Simulation summary

tetragonal MnPt (101)/orthorhombic BaSiO<sub>3</sub> (001) interface | r2SCAN+rVV10 with HSE06 band edges (remark: this method failed a lab check: a barrier's change between two metals on one substrate) | Schottky barrier to the conduction band: 1.42 eV | Schottky barrier to the valence band: 5.04 eV
R-3m Bi2Te3(0001) on Fd-3m Si(110), fit 2 | r2SCAN+rVV10 with HSE06 band edges | valence band offset of Bi<sub>2</sub>Te<sub>3</sub> with respect to Si: 0.344 eV | conduction band offset of Bi<sub>2</sub>Te<sub>3</sub> with respect to Si: -0.510 eV